DFT results

Q: What does PBE0-D3(BJ)//ωB97X-D3(BJ) give for the reactant complex of the gas-phase reaction NH3 + Si(OH)3(Si(OH)3) → SiH(OH)3 + Si(OH)3(NH2) (singlet; second reactant: a molecular model of an oxygen vacancy, which is an Si-Si bond; surface modeled: silica) (remark: not checked against measurements)?
A: The enthalpy at 298 K relative to the separated reactants is -45.1 kJ/mol.